Calculated properties

[AMSET (r2SCAN's bands fitted to HSE06's, with spin-orbit coupling)] Co2Ge5Li3Ni3ScTi4 (C2, monoclinic), temperature: 600, bands: hse06, carriers: holes, doping: 21: AMSET-calculated thermoelectric power for 10²¹ holes/cm³ at 600 K = 192 μV/K, AMSET power factor S²σ at optimal hole doping at 600 K = 119.0 μW/(cm K²), doping-optimised p-type AMSET power factor along the most favourable axis at 600 K = 138.7 μW/(cm K²), AMSET peak σS² along the most favorable axis divided by σS² along the least favorable axis at equal p-type doping and 600 K = 1.3, figure of merit zT at 600 K and optimal hole doping, using an assumed value of κ_l = 2.45